First-principles data

| Formula | System | Functional | Closest bonding distance of adsorbate C to surface Ga [Å] | Largest change in Ru–C bond distance upon adsorption [Å] | Largest adsorption-induced change in C-C bond length [Å] |
|---|---|---|---|---|---|
| ruthenocene on a pristine GaP(110) surface | molecular adsorption, coverage 0.80 nm⁻² | r2SCAN+rVV10 | 2.53 | -0.023 | 0.018 |